Calculations on Li2CuGe (space group F-43m) with isotropic Eliashberg theory in PBEsol yield a superconducting temperature by isotropic Eliashberg theory of 0.0 K. Calculations on Pa₂O₂N (space group No. 164) with isotropic Eliashberg theory in PBEsol yield a superconducting temperature by isotropic Eliashberg theory of 0.0 K. With isotropic Eliashberg theory in PBEsol, we obtain for ThSnSb (space group No. 129) a superconducting temperature by isotropic Eliashberg theory of 0.6 K. With isotropic Eliashberg theory in PBEsol, we obtain for pyrite-type PtBi₂ a superconducting temperature by isotropic Eliashberg theory of 0.0 K. As measured, it has a superconducting temperature of 0.15 K (β). With isotropic Eliashberg theory in PBEsol, we obtain for A15 Ti₃Au a superconducting temperature by isotropic Eliashberg theory of 0.3 K. Measurements on it find a superconducting temperature of 1 K (A15, highest reported at stoichiometric composition). With isotropic Eliashberg theory in PBEsol, we obtain for rocksalt ScSe a superconducting temperature by isotropic Eliashberg theory of 7.6 K. Calculations on Ba5Tl2In3Pb (space group P-6m2) with isotropic Eliashberg theory in PBEsol yield a superconducting temperature by isotropic Eliashberg theory of 0.4 K. Calculations on CaSiH (space group R-3m) with isotropic Eliashberg theory in r2SCAN yield a superconducting temperature by isotropic Eliashberg theory of 0.0 K. Calculations on Th₃Si₄ (space group No. 115) with isotropic Eliashberg theory in PBEsol yield a superconducting temperature by isotropic Eliashberg theory of 2.1 K. Calculations on Ba₂AgAu (space group No. 38) with isotropic Eliashberg theory in PBEsol yield a superconducting temperature by isotropic Eliashberg theory of 0.0 K. Calculations on Th2SnPo (space group R3m) with isotropic Eliashberg theory in PBEsol yield a superconducting temperature by isotropic Eliashberg theory of 0.0 K. With isotropic Eliashberg theory in PBEsol, we obtain for ScCuSi (space group No. 186) a superconducting temperature by isotropic Eliashberg theory of 0.0 K.